When Mo(CO)6 adsorbed on a full inhibitor layer of butyl(dimethylamino)dimethylsilane (bound by SiMe2(nBu)(NMe2) + H* → SiC6H15* + C2H7N; 2.7 per nm²) on amorphous Al₂O₃ surface with an OH density of 7.2 nm⁻² (surface cell area 1.11 nm²) is calculated with rev-vdW-DF2//r2SCAN+rVV10 (remark: not checked against measurements; one patch of a glass that a learned potential made; the slab has a lower form), the energy change on adsorption of the intact molecule (negative if bound) is -0.39 eV.

We ran PBEsol ΔSCF on r2SCAN+rVV10 geometries on an N atom (in C6H18HfN3; bonded to 2 C and Hf; one of 2 alike) of the adsorbed product of the step N-H* + Hf(NMe2)4 → N-Hf(NMe2)3* + HNMe2 on HfO₂(001) (monoclinic, aminated, 3.8 bridging NH₂ + 3.8 bridging OH per nm²) (adsorbate coverage of 0.95 per nm²) (remark: not checked against measurements; the surface is metastable, as it has a lower form; the product may have lower forms) and found that its N 1s binding energy shift relative to N bonded to 2 C and one Hf in gas-phase TDMAH is -1.14 eV.

When substitutional O in Si-I (neutral, off-site O, vacancy–interstitial-like, defect concentration 1×10²⁰ cm⁻³) is calculated with r2SCAN + T-matrix and Boltzmann transport (remark: this method missed its lab check), the mean phonon-defect scattering rate τ⁻¹ at 1 THz from the mass perturbation VM alone is 0.0048 ns⁻¹, the mean phonon-defect scattering rate τ⁻¹ at 1.5 THz from the mass perturbation VM alone is 0.025 ns⁻¹, the mean phonon-defect scattering rate τ⁻¹ at 2 THz from the mass perturbation VM alone is 0.084 ns⁻¹, the mean phonon-defect scattering rate τ⁻¹ at 3 THz from the mass perturbation VM alone is 0.58 ns⁻¹, the mean phonon-defect scattering rate τ⁻¹ at 4 THz from the mass perturbation VM alone is 3.6 ns⁻¹ and the mean phonon-defect scattering rate τ⁻¹ at 6 THz from the mass perturbation VM alone is 12 ns⁻¹.

When the NiSi (110) surface in Pnma, no. 62 (outer planes as cut: Ni2/Si/Si/Ni at depths of 0.0/0.5/0.9/1.4 Å, axes: 5.2 × 3.4 × 5.6 Å) is calculated with optB88-vdW//rev-vdW-DF2 (remark: not checked against measurements), the surface energy per unit area (at mid-range chemical potentials) is 2.17 J m⁻².

We ran transition-state theory on rev-vdW-DF2//r2SCAN+rVV10 on RuO4 adsorbed on TiN(111) capped with a complete NH layer in place of the next N layer (0.93 nm² surface unit cell, gas-phase pressure of 10 Pa) (remark: not checked against measurements; a structure isn't fully relaxed; includes a rearrangement of the surface) and found that its log10 of the equilibrium fractional coverage by the intact molecule at 250 °C, ignoring reactions is 0.0.

We ran RPBE//rev-vdW-DF2 on an adsorption layer of CH₃O on the (021) facet of TiSi₂ (C49 phase, silicon termination, cell edges a < c < b) (supercell area of 1.36 nm²) (remark: not checked against measurements; the surface itself rearranges; may be far too high, as forms that rebuild the surface were set aside) and found that its mean formation energy per adsorbate at 12.5 per nm², referenced to CH₄(g), H₂O(g) and H₂(g) is 1.54 eV.

When a Ga atom (bonded to 4 O; 3.74 Å from the defect) at an O vacancy (charge 0; the missing O was bonded to 3 In and 1 Zn; nearest metals In at 1.7 Å, Zn at 1.7 Å, In at 2.3 Å, In at 2.6 Å and Ga at 3.6 Å) in non-crystalline InGaZnO₄ is calculated with HSE06 on r2SCAN geometries (remark: such values missed their lab check; a learned potential made the glass; the sign means little, as η is near 1), the ⁷¹Ga NMR quadrupolar coupling parameter C_Q is 9.5 MHz.

When an O atom (bonded to H and O) of intact adsorbed H2O2 on clean Rh(111) surface (adsorbate coverage of 1.01 per nm²) is calculated with PBEsol ΔSCF on r2SCAN+rVV10 geometries (remark: at best metastable, as a reacted form is lower), the O 1s BE (vs. EF, one-point calibration to experiment) is 531.62 eV.

When MeSO3H adsorbed on bare Ru(0001) (0.99 intact molecules per nm²) is calculated with vdW-DF2 (remark: the same calculation in r2SCAN+rVV10 missed its lab check; at best metastable, as a reacted form is lower in r2SCAN+rVV10), the binding energy to the surface (negative if bound) is -0.57 eV.

We ran PBEsol ΔSCF on r2SCAN+rVV10 geometries on a surface O atom (bonded to O and Si; 0.7 Å below the adsorbate-free surface's top heavy atom; one of 2 alike) beside reacted F2 (split into 2 × F (on Si)) on dried a-SiO₂ with strained, exposed Si atoms and 1.4 free OH groups per nm² (adsorbate coverage of 0.69 per nm²) (remark: its lab check passed, but had no case like this; one small patch, and a learned potential made the glass; the surface is metastable, as it has a lower form; other products may be lower; less sure, as electrons probably drifted into a level that the hole pulls down) and found that its O 1s binding energy (referenced to the vacuum level of the adsorbate-free surface, calibrated to one measured line) is 539.40 eV and its O 1s core-level shift with respect to the substrate line is 1.23 eV.

When the gas-phase reaction e + SbCl → Sb⁺ + Cl + 2e is calculated with r2SCAN-D4//ωB97X-D3(BJ) (remark: not checked against measurements; an atom's spin-orbit lowering may be too small), the thermochemical threshold Eth(0 K) is 12.09 eV.

We ran r2SCAN-D4//ωB97X-D3(BJ) on the gas-phase reaction e + MoHF₅ → MoF₅ + H⁺ + 2e (remark: not checked against measurements) and found that its thermochemical threshold Eth(0 K) is 15.00 eV.

When Si-site Re in beta-Si₃N₄ in P6₃/m, no. 176 (ground-state configuration in each charge state) is calculated with HSE06 (remark: not checked against measurements), the trace of the relaxation volume tensor for q = +1, EF at the VBM is 7.0 Å^3 and the ΔV_rel (q = +1, EF = EC) is 9.2 Å^3.

We ran ωB97M-V/C-PCM//B3LYP-D4 with no outer waters and a literature proton hydration energy on the loss of H⁺ from [FeF₂(H₂O)₄]⁺ to give [FeF₂(OH)(H₂O)₃] in water (remark: the same calculation in ωB97M-V/SMD missed its lab check) and found that its ionisation constant pKa at 25 °C is -0.5.

When the wurtzite-structure ZnO (101̄0) facet taken from the bare state to a surface loading of 1.5 H atoms per nm² (1.34 nm² supercell) is calculated with r2SCAN+rVV10, the ⟨q_Bader⟩ before modification, surface Zn sites taking up 1 added H is 1.24 e, the final-state mean Bader charge of surface zinc bonded to 1 added H is 1.03 e, the pre-modification average Zn–O back-bond distance (bonds that remain unbroken) at surface Zn sites that bind 1 added H is 1.888 Å and the dbb(Zn–O), mean over intact back bonds, after modification, surface Zn bonded to 1 added H is 2.068 Å.

We ran r2SCAN+rVV10 on the reaction HfCpCl3 → Hf(C5H5)Cl2* + Cl* (HfCpCl3 = trichloro(cyclopentadienyl)hafnium) at a full inhibitor layer of acetylacetone (enol) (bound by Hacac → C5H7O2* + ½ H2; 2.7 per nm²), less one molecule per cell, on bare Cu(111) (1.48 nm² cell) (remark: not checked against measurements; the inhibitors move aside, over an unknown barrier) and found that its energy of the transition state with respect to the separated reactants is -1.06 eV, its energy barrier with respect to the adsorbed state is 0.06 eV, its transition-state energy difference between the inhibited and uninhibited surfaces (inhibited − uninhibited, each at its best site) is 0.03 eV and its ΔE, separated reactants → adsorbed products is -1.24 eV.

When cubic In₂O₃ (Ia-3) doped with 1.9×10²¹ cm⁻³ W (6.25% of the In sites) (ordered neutral dopants, site CN = 6 (O neighbors), undoped-host lattice (r2SCAN), site sym. 2, w/o SOC) is calculated with LAK on r2SCAN geometries (remark: not checked against measurements; another form is close in energy, and other methods may prefer it), the ΔEV on doping (host-core aligned) is -0.123 eV, the fraction of spectral weight preserved at the valence band edge is 88 %, the W share of the VB edge is 0.2 %, the minority-spin VBM minus majority-spin VBM is 0.021 eV, the doping-induced conduction band edge shift (aligned at the host cores) is 0.047 eV and the unfolded weight at the conduction band edge Ec is 97 %.

When decomposition of adsorbed Al(C₂H₅)Cl₂ to adsorbed AlCl₂ and adsorbed C₂H₅ on Al/Sc-terminated Al₃Sc(111) is calculated with rev-vdW-DF2 (remark: this method puts whole depositions too far uphill), the reaction energy for separately adsorbed reactants and products is 0.21 eV.

When the reaction of adsorbed H₂O with adsorbed Br to form adsorbed HBr and adsorbed OH on the Si-terminated (110) facet of Mo₃Si is calculated with rev-vdW-DF2, the O–H distance in the transition state, breaking bond is 2.63 Å, the forming H-Br bond distance at the TS is 1.45 Å, the transition-state imaginary-mode wavenumber with immobile slab atoms, sign dropped is 107 cm-1, the net Bader charge of the adsorbate at the transition state is -0.76 e and the ZPVE correction to the forward barrier height is -0.12 eV.

When an In atom (with a share of the trapped electrons; neighbours O at 2.10, 2.19, 2.30, 2.37 and 2.59 Å; nearest metal In at 2.90 Å; 1.7 Å from the defect) at an O vacancy (charge 0; the missing O was bonded to 2 In and 1 Ga; nearest metals In at 1.7 Å, In at 1.8 Å, Ga at 2.2 Å, In at 3.6 Å and Zn at 3.8 Å) in a-InGaZnO (In:Ga:Zn = 10:1:1) is calculated with LAK on r2SCAN geometries (remark: such values missed their lab check, which had only other elements; a learned potential made the glass; it may ionize in a larger cell), the C_Q (e²qQ/h) of ¹¹⁵In is -362 MHz and the electric-field-gradient (EFG) asymmetry η is 0.73.

We ran rev-vdW-DF2 on adsorbed BHN(C(CH₃)(NCH₃))(CH₃) on the (0001) surface of cobalt and found that its maximum N–C bond distance in the adsorbate is 1.48 Å and its internal C-C bond length of the adsorbate is 1.52 Å.

We ran a collision-limit estimate on PBE0-D3(BJ) on the gas-phase reaction ZnCl(OiPr) → Zn(OiPr) + Cl (remark: not checked against measurements) and found that its log₁₀ of the upper-bound high-pressure-limit rate coefficient in s⁻¹ at 200 °C is -30.8, its log₁₀ of the upper-bound high-pressure-limit rate coefficient in s⁻¹ at 300 °C is -22.5 and its log₁₀ of the upper-bound high-pressure-limit rate coefficient in s⁻¹ at 400 °C is -16.6.

When a bilayer of α-In2Se3 (fourfold side down) in AbBcA BaAcB stacking (stacking notation starts at the bottom, capitals mark anions) is calculated with rev-vdW-DF2 (remark: not checked against measurements; rough, as the gap is nearly or fully closed; a layer's own planes slip at some shifts, so it may keep its form only by symmetry), the potential step (top vacuum minus bottom vacuum) is -1884.5 mV, the interlayer shear mode of rigid layers is 12.5 cm-1 and the layer-breathing mode (LBM) frequency for rigid layers is 21.9 cm-1.

When atomic N adsorbed on Si0.5Ge0.5(100)-(2×1), with one H on each dimer atom (coverage 0.82 per nm², reacted: NH (with H from the surface, on Si)) is calculated with RPBE-D3//r2SCAN+rVV10 (remark: not checked against measurements; one random arrangement of the alloy; other products may be lower), the reactive adsorption energy from the gas (negative if exothermic) is -4.51 eV.

We ran HSE06 on Zr on Zn's site in ZnTe in F-43m and found that its no-phonon line energy for hole trapping by the defect in charge state 0 is 1.37 eV, its lattice relaxation energy for hole capture by the 0 charge state is 0.31 eV, its photoluminescence peak energy for radiative recombination of a valence-band hole with the defect in charge state 0 is 1.06 eV and its emission bandwidth at room temperature for hole capture by a center of charge 0 is 0.30 eV.

When sulfur substituting for oxygen at the 180-degree domain wall on (213̄0) in wurtzite ZnO (array of kinks spaced 2.5 cells apart on an IDB*, wall moves as the kinks move, defect of charge 0, wall area 89 Å²/defect) is calculated with PBEsol on r2SCAN+rVV10 geometries (remark: not checked against measurements), the Ea for the wall step through the defect, easier direction is 0.386 eV, the migration barrier for the domain-wall step through the defect, harder direction is 0.390 eV, the Ea for domain-wall motion past the defect (overall, easy direction) is 0.525 eV, the overall activation energy for the domain wall to cross the defect, harder direction is 0.539 eV and the Eb of the pristine domain wall (same wall area) is 0.482 eV.

We ran rev-vdW-DF2 on r2SCAN+rVV10 geometries on one Pt atom on free-standing pristine monolayer 1H-MoS₂, at 4% biaxial tension (remark: not checked against measurements; assumes that the spin changes freely) and found that its through-sheet diffusion barrier from where the atom lands is 2.16 eV.

We ran scalar-relativistic CCSD(T) on a neutral Si atom interacting with a neutral Ag atom in vacuum (lowest-energy state found, with respect to the isolated atoms) (remark: not checked against measurements) and found that its E_int at R = 0.5 Å is 1227.5 eV, its E_int at R = 0.6 Å is 703.7 eV, its E_int at R = 0.7 Å is 430.7 eV, its E_int at R = 0.9 Å is 167.2 eV, its E_int at R = 1 Å is 101.9 eV and its E_int at R = 1.1 Å is 62.80 eV.

When Ru(cyclo[CCHCHCHCHCH])(chd) adsorbed on Ru/Si-terminated CsCl-type RuSi(110) (chd: 1,3-cyclohexadiene) is calculated with rev-vdW-DF2, the d(Ru_ads–Si_surf), shortest is 2.34 Å, the shortest bond from adsorbate Ru to surface Ru is 2.71 Å, the d(C_ads–Ru_surf), shortest is 2.24 Å, the maximum Ru–C bond distance in the adsorbate is 2.21 Å and the longest intra-adsorbate C-C bond length is 1.54 Å.

When C-site W in 3C-SiC is calculated with G0W0 from r2SCAN + r2SCAN relaxation energies (remark: spin-orbit coupling matters here, and is left out; less sure for a partly filled d or f shell; a charge may not be stable; an unsure finite-size correction; not converged with the cell's size; not checked against measurements), the transition level (2+/4+) above Ev is -0.13 eV.

When the Al-for-Si substitution at an undercoordinated Si site (three Si–N back bonds, one dangling bond) near the interface in SiO₂-capped Si₃N₄ (at a depth of 2.0 Å in amorphous Si₃N₄ from interface 1) is calculated with HSE06 (remark: one site in one model; a metastable level; the glass itself may hold the carrier; a nearby site is lower; a lower state of another sort isn't counted; this method missed its lab check), the -1/-2 CTL referenced to the VBM of amorphous Si₃N₄ is 4.28 eV and the -2/-3 CTL referenced to the VBM of amorphous Si₃N₄ is 4.17 eV.

We ran RPBE on rescaled rev-vdW-DF2 geometries on the B_W defect 4.6 Å below the W(100) surface (B moves off-site on relaxation) (remark: the same calculation in rev-vdW-DF2 missed its lab check on pure metals) and found that its substitution energy of B for W (B referenced to gas-phase BH₃ minus 3/2 H₂, W to solid W) is 2.11 eV.